Within r²SCAN+rVV10, ScSn3Bi5 (Pm, monoclinic) is found to have a heat of formation of -0.07 eV atom⁻¹.